When InZr₄N₃ (No. 194) is calculated with r²SCAN, the formation energy is -1.59 eV per atom. We ran r²SCAN on AlTi9N12 (C2/m) and found that its formation energy is -1.72 eV per atom. We ran HSE06 on Hf₂SnO₅ (No. 15) and found that its formation energy is -3.01 eV per atom. We ran r2SCAN+rVV10 on LiSn₂Te₃ (No. 164) and found that its formation energy is -0.47 eV per atom. When Zr₆Hg₂C₅ (No. 166) is calculated with r²SCAN, the formation energy is -0.86 eV per atom. When MgCoO₃ (No. 2) is calculated with r2SCAN+U, the formation energy is -1.76 eV per atom. We ran r2SCANh on Mn11ScGe11O33(BO3) (P1) and found that its formation energy is -2.05 eV per atom. When Hf2Nb2Ge2C3 (R-3m) is calculated with r²SCAN, the formation energy is -0.66 eV per atom. When NaBiSe₂ (No. 92) is calculated with r²SCAN, the formation energy is -0.83 eV per atom. When Ag₂ZnGeTe₄ (No. 82) is calculated with HSE06+D3, the formation energy is -0.18 eV per atom. When Cu₈Sn (No. 139) is calculated with r²SCAN, the formation energy is 0.04 eV per atom. When Zr6AgAu2 (Fmmm) is calculated with r²SCAN, the formation energy is -0.34 eV per atom.